Simulation summary

Q: What does r2SCAN + Landauer transport give for Ta at the symmetric tilt GB in hcp Ru with boundary plane (112̄2) and tilt axis [11̄00] (substituting for Ru, 4.23 solute atoms per nm²) (remark: this method missed its lab check on pure metals' clean boundaries; may not be converged)?
A: The impurity-induced excess boundary resistance (resistance × area) is 0.171 fΩ m², the ASR (area-specific resistance) is 0.563 fΩ m², the mean electron reflectance is 48.6 % and the area-normalized Landauer conductance is 0.8634 ×10¹⁵ S/m².

Q: What does PBEsol + Landauer transport give for manganese on the Ru sublattice at the Σ3 (112)[11̄0] symmetric tilt grain boundary in RuAl with the CsCl structure (2.29 solute atoms per nm²) (remark: the same calculation in r2SCAN missed its lab check on pure metals' clean boundaries; what a magnetic solute adds depends strongly on the functional; may not be converged)?
A: The impurity-induced excess boundary resistance (resistance × area) is 0.291 fΩ m², the ASR (area-specific resistance) is 0.913 fΩ m², the mean electron reflectance is 55.6 % and the area-normalized Landauer conductance is 0.6082 ×10¹⁵ S/m².

Task: estimate the PBEsol+SOC + Landauer transport result for Al at the Σ11 (113)[11̄0] symmetric tilt grain boundary in fcc Ir (substituting for Ir, 1.17 solute atoms per nm²) (remark: the same calculation in r2SCAN missed its lab check on pure metals' clean boundaries; may not be converged).
Answer: impurity-induced excess boundary resistance (resistance × area) 0.072 fΩ m², ASR (area-specific resistance) 0.400 fΩ m², mean electron reflectance 43.7 % and area-normalized Landauer conductance 1.092 ×10¹⁵ S/m²

Task: estimate the r2SCAN + Landauer transport result for Si substituting for Mo at the asymmetric 60° grain boundary (-9 3 4)/(-5 -1 20) in C11b MoSi2 (lowest arrangement found, 3.32 antisite atoms per nm²) (remark: this method missed its lab check on pure metals' clean boundaries; includes any change in the boundary's own structure; a lower structure may exist; sensitive to the cell, as the crystal has few channels).
Answer: impurity-induced excess boundary resistance (resistance × area) 7.3 fΩ m²